Simulation summary

Compound	Symmetry	Functional	Result
A15 niobium stannide	-	DFT-r2SCAN	Allen-Dynes logarithmic average frequency ω$_{ln}$ calculated with the r2SCAN functional 13.2 meV; defect-free London length λ$_{L}$ with the r2SCAN functional 105 nm; intrinsic coherence length ξ$_{0}$ from r²SCAN 1 nm; relative spread of the superconducting gap Δ$_{k}$ across the Fermi surface in r2SCAN 28 %; twice the first moment of the Eliashberg function α²F(ω) in r2SCAN 753 meV²
tetragonal RaAgO$_{2}$	No. 123	DFT-r2SCAN	Allen-Dynes logarithmic average frequency ω$_{ln}$ calculated with the r2SCAN functional 29.7 meV; defect-free London length λ$_{L}$ with the r2SCAN functional 56 nm; intrinsic coherence length ξ$_{0}$ from r²SCAN 3342 nm; twice the first moment of the Eliashberg function α²F(ω) in r2SCAN 422 meV²
NaCl-type zirconium monophosphide	-	DFT-r2SCAN	Allen-Dynes logarithmic average frequency ω$_{ln}$ calculated with the r2SCAN functional 16.6 meV; defect-free London length λ$_{L}$ with the r2SCAN functional 39 nm; intrinsic coherence length ξ$_{0}$ from r²SCAN 108 nm; relative spread of the superconducting gap Δ$_{k}$ across the Fermi surface in r2SCAN 62 %; twice the first moment of the Eliashberg function α²F(ω) in r2SCAN 333 meV²
orthorhombic Y$_{2}$B$_{3}$C$_{5}$	No. 38	DFT-r2SCAN	Allen-Dynes logarithmic average frequency ω$_{ln}$ calculated with the r2SCAN functional 31.7 meV; defect-free London length λ$_{L}$ with the r2SCAN functional 50 nm; intrinsic coherence length ξ$_{0}$ from r²SCAN 52 nm; relative spread of the superconducting gap Δ$_{k}$ across the Fermi surface in r2SCAN 71 %; twice the first moment of the Eliashberg function α²F(ω) in r2SCAN 1664 meV²
rhombohedral Li$_{3}$Pd$_{2}$	No. 166	DFT-r2SCAN	Allen-Dynes logarithmic average frequency ω$_{ln}$ calculated with the r2SCAN functional 19.5 meV; twice the first moment of the Eliashberg function α²F(ω) in r2SCAN 107 meV²
hexagonal LuRh$_{3}$B$_{2}$	No. 191	DFT-r2SCAN	Allen-Dynes logarithmic average frequency ω$_{ln}$ calculated with the r2SCAN functional 10.2 meV; defect-free London length λ$_{L}$ with the r2SCAN functional 56 nm; intrinsic coherence length ξ$_{0}$ from r²SCAN 68 nm; relative spread of the superconducting gap Δ$_{k}$ across the Fermi surface in r2SCAN 99 %; twice the first moment of the Eliashberg function α²F(ω) in r2SCAN 418 meV²; B$_{c}$(0 K) 65 mT
tetragonal SrCd$_{2}$Si$_{2}$	No. 139	DFT-r2SCAN	Allen-Dynes logarithmic average frequency ω$_{ln}$ calculated with the r2SCAN functional 11.7 meV; defect-free London length λ$_{L}$ with the r2SCAN functional 64 nm; intrinsic coherence length ξ$_{0}$ from r²SCAN 7893 nm; twice the first moment of the Eliashberg function α²F(ω) in r2SCAN 117 meV²
Th2CH3	P-3m1	DFT-r2SCAN	Allen-Dynes logarithmic average frequency ω$_{ln}$ calculated with the r2SCAN functional 22.1 meV; London penetration depth λ$_{L}$ in the clean limit 66 nm; intrinsic coherence length ξ$_{0}$ from r²SCAN 22 nm; relative spread of the superconducting gap Δ$_{k}$ across the Fermi surface in r2SCAN 26 %; twice the first moment of the Eliashberg function α²F(ω) in r2SCAN 1533 meV²
Li2AgIn	F-43m	DFT-r2SCAN	Allen-Dynes logarithmic average frequency ω$_{ln}$ calculated with the r2SCAN functional 12.1 meV; defect-free London length λ$_{L}$ with the r2SCAN functional 31 nm; intrinsic coherence length ξ$_{0}$ from r²SCAN 4668 nm; twice the first moment of the Eliashberg function α²F(ω) in r2SCAN 173 meV²
orthorhombic KPtTl	No. 62	DFT-r2SCAN	Allen-Dynes logarithmic average frequency ω$_{ln}$ calculated with the r2SCAN functional 7.1 meV; electron–phonon coupling constant times mean square phonon energy 20 meV²
AcAgSn	P63/mmc	DFT-r2SCAN	Allen-Dynes logarithmic average frequency ω$_{ln}$ calculated with the r2SCAN functional 9.0 meV; twice the first moment of the Eliashberg function α²F(ω) in r2SCAN 13 meV²
Ba2Cd	I4/mmm	DFT-r2SCAN	Allen-Dynes logarithmic average frequency ω$_{ln}$ calculated with the r2SCAN functional 6.6 meV; defect-free London length λ$_{L}$ with the r2SCAN functional 68 nm; intrinsic coherence length ξ$_{0}$ from r²SCAN 4094 nm; electron–phonon coupling constant times mean square phonon energy 21 meV²